Computed values

* Na$_{2}$AgUCl$_{8}$ (P2/m, no. 10): r²SCAN+U shifted to the HSE06 gap n(0) 1.83, electronic dielectric constant 3.36, index of refraction at 589 nm 1.74, Δn (long-wavelength limit) 0.176, birefringence Δn at 589 nm 0.249, photon energy at which the direct absorption coefficient reaches 1 μm⁻¹ 1.75 eV
* Ca2PCl (C2/c): r²SCAN+rVV10 shifted to the HSE06 gap n(0) 2.31, electronic dielectric constant 5.33, index of refraction at 589 nm 2.55, Δn (long-wavelength limit) 0.054, birefringence Δn at 589 nm 0.155, photon energy at which the direct absorption coefficient reaches 1 μm⁻¹ 2.42 eV
* MgNb$_{4}$Pt$_{5}$ (P4/mmm, no. 123): r²SCAN ħω_p 5.23 eV, Fermi velocity v$_{F}$ (rms) 6.39 ×10⁵ m/s, ρλ 12.4 ×10⁻¹⁶ Ω m², minimum plasma energy ħω_p 3.52 eV, highest plasma frequency ω$_{p}$ in any direction 5.91 eV, resistivity–mean free path product along the best axis 9.93 ×10⁻¹⁶ Ω m²
* LaCoGa (P21/c): r²SCAN minimum cobalt–gallium bond distance d$_{min}$ 2.34 Å, minimum lanthanum–cobalt bond distance d$_{min}$ 2.47 Å
* ZnV$_{2}$O$_{4}$ (P1, no. 1): r²SCAN+U C$_{24}$ -13.1 GPa, C$_{25}$ 0.4 GPa, C$_{26}$ 4.2 GPa, C$_{34}$ -2.0 GPa, C$_{35}$ -1.5 GPa, C$_{36}$ -3.9 GPa
* SrTbCuS3 (Cmcm): r²SCAN average electron effective mass 0.63 m₀
* ScRhGe (Pnma, no. 62): r²SCAN average partial charge on scandium by Bader partitioning 1.60 e, average partial charge on rhodium by Bader partitioning -1.11 e, average partial charge on germanium by Bader partitioning -0.49 e
* La2Pd6As3 (P-62m): r²SCAN La 5d partial density of states at the Fermi level per eV per La atom 0.34, La 4f partial density of states at the Fermi level per eV per La atom 0.050, Pd 4d partial density of states at the Fermi level per eV per Pd atom 0.23, As 4s partial density of states at the Fermi level per eV per As atom 0.025, As 4p partial density of states at the Fermi level per eV per As atom 0.31